Calculated properties

Compound & Symmetry & Theory & Remark & Energy of mixing from Sn4S5 and Sn4Se5 in the I4/m structure [meV/atom] \\
\hline
Sn₄Se₃S₂ & Cm, monoclinic & PBEsol+D3(BJ) & doubtful: it includes the strain energy of another functional's geometry & 7.423 \\
Sn₄Se₄S & Cm, monoclinic & PBEsol+D3(BJ) & doubtful: it includes the strain energy of another functional's geometry & 4.469 \\